| Compound | Symmetry | Case | Theory | Remark | Result |
|---|---|---|---|---|---|
| monoclinic InSe | - | - | LDA (VWN) | doubtful: it includes the strain energy of another functional's geometry | structural energy difference relative to the R3m form 3.73 meV per atom |
| ordered Ga0.5Al0.5N | No. 156 | +1% biaxial strain in the (0001) plane, other dimensions held | PET-OMat-S (machine-learned potential) | - | strain energy Es 3.141 meV per atom; average in-plane stress (tensile positive) 4.412 GPa |